Computed values

1. CrNbAs$_2$Cl$_2$ (space group P$\bar{6}$m2): rev-vdW-DF2 atomic volume 18.9 Å³ per atom
2. Mg$_4$MnO$_5$ (space group R$\bar{3}$m): PBE+U largest local spin magnetic moment μ$_{spin}$ 4.527 Bohr magnetons
3. Cd8SSeTe6 (space group Pmm2), -1% biaxial strain in the (100) plane: PBE atomic volume 33.3 Å³ per atom
4. V4Pd2AlBi (space group Cm): PBEsol avg. NN distance at the V site (12 neighbors) 2.803 Å
5. Ta$_2$NbN$_3$ (space group P$\bar{6}$), -2% (10$\bar{1}$0) biaxial strain: PBEsol atomic volume 10.9 Å³ per atom
6. ZrSi$_4$C$_5$ (space group I$\bar{4}$): GFN1-xTB (tight binding) theoretical bandgap energy 1.54 eV
7. Cr3CN2 (space group P-3m1): MACE-MPA-0 (machine-learned potential) (remark: without LO-TO splitting) highest Γ-point phonon frequency 551 1/cm
8. Ag$_3$PS$_3$ (space group R3c): PBEsol atomic volume 20.1 Å³ per atom
9. cubic LaAlO3 (space group Pm-3m), +1.5% shear strain between [110] and [001]: PBE theoretical bandgap energy 3.45 eV; vs observed: unstrained LaAlO3 (perovskite, R-3c): band gap = 5.6 eV
10. zinc metastannate (space group Pnma): rigid-ion Morse (force field) relative energy E$_{rel}$ (reference: R32 structure) -7.01 meV atom⁻¹
11. IrCuF$_8$ (space group Imm2): PBE (remark: doubtful: the gap is so narrow that the bands may be crossed or inverted) theoretical bandgap energy 0.05 eV
12. ZrRuN$_2$ (space group R$\bar{3}$m): PET-OMAD-S (machine-learned potential) atomic volume 10.4 Å³ per atom
13. HfPI (space group P3m1): PBE+D3(BJ) density 7.146 g cm⁻³, average distance from each atom to its closest neighbor 2.675 Å, a-axis length 3.801 Å, c-axis lattice parameter 6.245 Å, avg. NN distance at the Hf site (3 neighbors) 2.511 Å
14. GeCr$_2$SiS$_6$ (space group R3): revPBE (remark: not the ground state; doubtful) effective mass of electrons 1.94 m_e
15. WMnZn (space group Ama2): PBEsol atomic volume 12.8 Å³ per atom
16. BaPbTi$_2$O$_6$ (space group P4/mmm), same cell size and shape as BaPbHf$_2$O$_6$: SCAN theoretical bandgap energy 1.92 eV
17. ordered PbSe$_{0.125}$Te$_{0.875}$ (space group C2/m), ε_[010] = -0.8%, uniaxial: PBE orientationally averaged effective hole mass (harmonic average) 0.130 m_e, strain energy 0.328 meV atom⁻¹, uniaxial stress (tension positive) -0.371 GPa
18. titanium orthosilicate (space group Cmmm): GW (G₀W₀@LDA) theoretical bandgap energy 2.78 eV
19. Ni$_9$Al$_3$C (space group P4/mmm): PBE E$_f$ -0.35 eV atom⁻¹
20. AuVCGe (space group R3m): PBEsol density 8.389 g cm⁻³, average distance from each atom to its closest neighbor 2.053 Å, a-axis length 3.492 Å, c-axis lattice parameter 18.70 Å, avg. NN distance at the Au site (3 neighbors) 2.041 Å
21. CaCdAsI (space group Pmm2), at 1 GPa: PBE effective mass of electrons 0.22 m_e
22. ordered InTe$_{0.5}$S$_{0.5}$ (space group Fmmm), ε_[001] = +0.8%, uniaxial: PET-MAD-S 1.6 (machine-learned potential) atomic volume 30.1 Å³ per atom
23. LuCo$_3$P$_2$ (space group P6/mmm), same cell size and shape as HfCo$_3$P$_2$: r²SCAN density of electronic states g(E) within roughly 0.2 eV on either side of the Fermi level 0.440 states/eV per atom, largest local spin magnetic moment μ$_{spin}$ 0.041 Bohr magnetons
24. CdZnSSe (space group R3m): LDA (remark: without LO-TO splitting) highest Γ-point phonon frequency 311 1/cm